{"formula": "NiAl", "sg": "No. 221", "case": "under (001)[100] shear, all other stress components relaxed", "xc": "DFT (PBEsol)", "remark": "the same calculation in r2SCAN missed its lab check; in r2SCAN an instability sets in before the peak", "τ_ideal (true shear stress, first peak) [GPa]": 20.2}